DFT results

Task: estimate the WC result for tetragonal RhPt$_6$Au [P4/mmm].
Answer: density of states within about 0.4 eV of the Fermi energy 1.494 states/eV per atom

Task: estimate the BEEF-vdW result for monoclinic La$_4$Sn$_2$O [P2$_1$/m].
Answer: density of states within about 0.4 eV of the Fermi energy 0.893 states/eV per atom

Task: estimate the PBEsol result for orthorhombic Nb$_9$Pd$_{25}$Au$_2$ [Immm] (intermediate pair).
Answer: density of states within about 0.4 eV of the Fermi energy 0.508 states/eV per atom and binding energy E$_b$ of the defect pair (negative for attraction) -0.009 eV

Q: What does r²SCAN give for a neutral As vacancy defect (VAs) in triclinic Mo$_2$AsS$_2$ [P-1] (30-atom supercell)?
A: The density of states within about 0.4 eV of the Fermi energy is 0.327 states/eV per atom.

Q: What does r²SCAN+SOC give for monoclinic Zr$_8$N$_2$O$_3$ [C2/m]?
A: The density of states within about 0.4 eV of the Fermi energy is 0.403 states/eV per atom.

Task: estimate the r²SCAN result for tetragonal WRu$_3$Si$_2$ [P4/mmm].
Answer: density of states within about 0.4 eV of the Fermi energy 0.368 states/eV per atom

Task: estimate the r²SCAN result for a Sn substitutional on Mn (SnMn) in cubic MnCo$_2$Al [Fm-3m] (site fraction 1/8).
Answer: density of states within about 0.4 eV of the Fermi energy 0.679 states/eV per atom, spin polarization near the Fermi level 21.62 %, net spin magnetisation per cell 30.54 μ_B and maximum spin magnetic moment on a single atom 3.053 μ_B

Q: What does rev-vdW-DF2 give for Si substituting for Al (site 1 of 2) in W3Mo3Al2 [Pmm2] (1 in 8)?
A: The density of states within about 0.4 eV of the Fermi energy is 0.434 states/eV per atom.

Q: What does PBEsol give for N substituting for C in SrHfB2C2 [P-3m1] (1 in 8)?
A: The density of states within about 0.4 eV of the Fermi energy is 0.229 states/eV per atom.

Task: estimate the r²SCAN result for a Ge substitutional on Al (GeAl) (8-fold site) in rhombohedral TiIr$_2$RhAl$_4$ [R-3m] (site fraction 1/16) (remark: not the ground state).
Answer: density of states within about 0.4 eV of the Fermi energy 0.442 states/eV per atom, spin polarization near the Fermi level 17.95 %, net spin magnetisation per cell 2.907 μ_B and maximum spin magnetic moment on a single atom 0.656 μ_B

Q: What does HSE06 give for neutral antisite Ir on the Zr sublattice (IrZr) in tetragonal ZrTaIr$_6$ [P4/mmm] (32-atom supercell)?
A: The density of states within about 0.4 eV of the Fermi energy is 0.412 states/eV per atom.

Task: estimate the optPBE-vdW result for monoclinic La$_2$Ni$_3$Ga$_2$ [P2$_1$/m].
Answer: density of states within about 0.4 eV of the Fermi energy 0.682 states/eV per atom

Task: estimate the PBEsol result for Ti substituting for Sc (next to 4 Ni, 1 Pd and 3 Zn) in Sc4PdNi2Zn [R-3m] (1 in 16).
Answer: density of states within about 0.4 eV of the Fermi energy 0.770 states/eV per atom

Task: estimate the HSE06+D3(BJ) result for a Ga substitutional on Ta (GaTa) in rhombohedral TaS$_2$ (tantalum disulfide) [R-3m] (site fraction 1/8).
Answer: density of states within about 0.4 eV of the Fermi energy 0.325 states/eV per atom

Q: What does HSE12 give for Sc5RuAu4 [P4/mmm]?
A: The density of states within about 0.4 eV of the Fermi energy is 0.429 states/eV per atom.

Q: What does PBEsol give for hexagonal MgTi$_2$C [P6$_3$/mmc]?
A: The density of states within about 0.4 eV of the Fermi energy is 0.760 states/eV per atom.

Q: What does HSE06 give for a neutral Pd vacancy in Ba2Pd3In [R-3m] (24-atom cell)?
A: The density of states within about 0.4 eV of the Fermi energy is 0.475 states/eV per atom.

Q: What does LDA give for a neutral Ti vacancy (site 3 of 4) in Ti7CN6 [C2/m] (42-atom cell)?
A: The density of states within about 0.4 eV of the Fermi energy is 0.330 states/eV per atom.

Q: What does BEEF-vdW give for a Mg substitutional on Zn (MgZn) (site 3 of 3) in orthorhombic Sr$_2$Pd$_4$Zn$_5$ [Fmmm] (site fraction 1/15)?
A: The density of states within about 0.4 eV of the Fermi energy is 0.363 states/eV per atom.

Task: estimate the HSE06 result for a Cu substitutional on Zn (CuZn) in monoclinic ZnInGeAs$_3$ [Cm] (site fraction 1/6).
Answer: density of states within about 0.4 eV of the Fermi energy 0.120 states/eV per atom

Q: What does HISS give for a Hg substitutional on Al (HgAl) (site 2 of 3) in orthorhombic Ti$_2$Cu$_3$Al$_3$ [Pmmm] (site fraction 1/12)?
A: The density of states within about 0.4 eV of the Fermi energy is 0.532 states/eV per atom.

Task: estimate the LDA (VWN) result for Bi substituting for Si (6-fold site) in Pt2Si3 [P63/mmc] (16.7% Bi).
Answer: density of states within about 0.4 eV of the Fermi energy 0.381 states/eV per atom

Q: What does r²SCAN give for a neutral Y vacancy defect (VY) in hexagonal YAuSi [P6$_3$mc] (24-atom supercell)?
A: The density of states within about 0.4 eV of the Fermi energy is 0.404 states/eV per atom.

Task: estimate the PBEsol result for a neutral Mo vacancy defect (VMo) in orthorhombic Ti$_3$MoSi$_4$ [Pmmm] (32-atom supercell).
Answer: density of states within about 0.4 eV of the Fermi energy 0.660 states/eV per atom